Calculated properties

Sc3RhNi2 (P4/mmm), (110) surface, 4.4 Å film by PBEsol (remark: doubtful) -> density of states within about 0.2 eV of the Fermi level 0.714 states/eV per atom
Mg-La-Pd-Au compound Mg3La3PdAu2 (P-62m), (10-10) surface, 13.4 Å film by HSE06 -> density of states within about 0.2 eV of the Fermi level 0.770 states/eV per atom
Ni-Cu compound NiCu3 (Pmmn) by HSE06 -> density of states within about 0.2 eV of the Fermi level 0.269 states/eV per atom
AuCuNi3Sn2 (Cm), (010) surface, 9.8 Å film by PBEsol -> density of states within about 0.2 eV of the Fermi level 0.683 states/eV per atom